Computed values

Crystal, Symmetry, Case, Theory, Remark, Result
monoclinic ZrO2, P21/c, "Pd on Zr's site, net spin 1 μB at charge -1 and 0 μB at charge -2, in a metastable form at charge -2", HISS, a lower electronic state was found; such values missed their lab check, vertical emission energy if radiative (electron capture at charge -1) 1.34 eV; vertical photoionization energy (electron release from charge -2) 3.64 eV
β-Ga2O3, C2/m, "Au on Ga's site, on the Ga site with 6 O neighbours at a mean 2.00 Å, net spin 1 μB at charge +1 and 0 μB at charge 0", HSE06 hybrid DFT, such energies were too low in their lab check, vertical emission energy if radiative (electron capture at charge +1) 1.00 eV; vertical photoionization energy (electron release from charge 0) 3.32 eV
sapphire (Al₂O₃), -, "substitutional Si on the Al site, total magnetization (μB): 1 for q = 0, 0 for q = -1, metastable minimum for q = -1", DD-r2SCAN, one charge is never the lowest (negative U); such values missed their lab check, vertical emission energy if radiative (electron capture at charge 0) 0.12 eV; vertical photoionization energy (electron release from charge -1) 3.98 eV; vertical emission energy if radiative (hole capture at charge -1) 6.17 eV; vertical photoionization energy (hole release from charge 0) 10.03 eV
4H-SiC, P63mc, "Mg on Si's site next to Si on C's site, on the quasi-cubic site of C and the quasi-cubic site of Si, net spin 0 μB at charge 0 and 1 μB at charge -1", HSE06 hybrid DFT, such energies were too low in their lab check, vertical emission energy if radiative (electron capture at charge 0) 1.29 eV; vertical photoionization energy (electron release from charge -1) 2.01 eV; vertical emission energy if radiative (hole capture at charge -1) 1.13 eV; vertical photoionization energy (hole release from charge 0) 1.85 eV